Simulation summary

| Crystal | Space group | System | Method | Result |
|---|---|---|---|---|
| As4S3Se3 | Cm | - | DFT (LDA) | average electron effective mass 0.16 m_0 |
| trigonal In2AlSb3 | No. 156 | (11-20) facet, 6.8 Å film | HSE06@PBE | E_vac − E_VBM 4.97 eV |